Calculated properties

ZrO2:(Y,F) in the polar Pca2₁ phase, 3.12% cation-site Y and 1.56% anion-site F, stress-free, single Zr31YO63F special quasirandom structure, collective polarization reversal through the nonpolar tetragonal intermediate by DFT (LDA) (remark: not checked against measurements) => switching barrier 37.6 meV per formula unit, energy of the reversed state relative to the start, with the dopants left in place 3.2 meV per formula unit, spontaneous polarization (half the charge switched along c) 54.3 μC/cm²
lanthanum-doped Hf0.5Zr0.5O2 in the polar Pca2_1 phase, La on 6.25% of cation sites with compensating V_O on 1.56% of O sites, uniform switching through the tetragonal structure, (001) film, ε_biax = -1%, one quasirandom Hf15Zr15La2O63 cell by DFT (LDA) (remark: not checked against measurements; the tetragonal structure is distorted) => switching barrier 48.7 meV per formula unit, energy of the reversed state relative to the start, with the dopants left in place 39.2 meV per formula unit, spontaneous polarization (half the charge switched along c) 49.3 μC/cm²
polar o-phase ZrO2 (Pca2_1) doped with Ca on 3.12% of cation sites, with 1.56% of the O sites vacant for charge compensation and a further 1.56% vacant uncompensated, 0 GPa, one Zr31CaO62 quasirandom supercell, spatially uniform +P to −P switching, cross-plane oxygen motion through Pbcm by DFT (LDA) (remark: not checked against measurements) => switching barrier 125.2 meV per formula unit, energy of the reversed state relative to the start, with the dopants left in place 8.0 meV per formula unit, spontaneous polarization (half the charge switched along c) 65.4 μC/cm²
aluminum-doped HfO2 in the polar Pca2_1 phase, Al on 6.25% of cation sites with compensating V_O on 1.56% of O sites, film orientation (111), biaxial strain -1%, one Hf30Al2O63 SQS, switching path: uniform, polar ↔ spacer layer swap by DFT (r2SCAN) (remark: not checked against measurements; another path to the same state is lower) => switching barrier 40.0 meV per formula unit
wurtzite AlN with Ca on 16.7% of the cation sites and Ta on 8.33% of the cation sites, stress-free, one quasi-random Al36Ca8Ta4N48 cell, lowest unconstrained path found for polarization reversal in 48 formula units by HSE06 on r2SCAN+rVV10 geometries (remark: not checked against measurements) => switching barrier 68.1 meV per formula unit
barium-doped HfO2 in the polar Pca2_1 phase, Ba on 3.12% of cation sites with compensating V_O on 1.56% of O sites, (111) film biaxially strained by +3%, one Hf31BaO63 SQS, P reversal in 32 f.u., lowest path found, path unconstrained by DFT (LDA) (remark: not checked against measurements; the path passes a structure below both polar states) => switching barrier 15.7 meV per formula unit
Ce-doped Pca21 HfO2, 12.5% of cation sites, with (100)-layered dopants occupying adjacent cation planes in sequence, stress: 0, cell: Hf28Ce4O64, polarization reversal path: lowest found without constraints, formula units switched: 32 by DFT (r2SCAN) (remark: not checked against measurements) => switching barrier 59.7 meV per formula unit
wurtzite-type GaN with zinc substituted on 33.3% and tantalum on 16.7% of the cation sites, unstressed, one Ga24Zn16Ta8N48 SQS, +P to −P along the lowest unconstrained path located, 48 f.u. switched by DFT (r2SCAN) (remark: not checked against measurements) => switching barrier 51.4 meV per formula unit